When rhombohedral ZnCdMg₂S₄ (space group R3̄m, No. 166) is calculated with LAK, the calculated minimum direct band gap is 2.428 eV.
We ran GGA-PBEsol on the (110) facet of tetragonal Ti₂ZrHf₂N₅ (space group I4/mmm, No. 139) (thickness t = 6.6 Å) and found that its WF is 2.5 eV.